silicon dangling bond with two N neighbors and one O neighbor, near the interface between Si(001) and Si₄O₅N₂, 1.9 Å into the amorphous Si4O5N2 from interface 1, total charge 0, reaction: Si-H + NH3 → Si-NH2 + H2; RPBE (remark: one path at one site in one model; an end point may not be fully relaxed; the path dips below its start; not checked against measurements); energy of the initial state relative to the neutral passivated site alone and NH3 in the gas: 0.44 eV
Si dangling bond backed by two C and one N near the nitrided SiO₂/4H-SiC(11-20) interface, 0.6 Å into the 4H-SiC from interface 1, total charge 0, reaction: Si-H + NH3 → Si-NH2 + H2; hybrid DFT (HSE06) (remark: one path at one site in one model; not checked against measurements); energy of the initial state relative to the neutral passivated site alone and NH3 in the gas: 0.98 eV; energy of the final state relative to the neutral passivated site alone and NH3 in the gas: 0.34 eV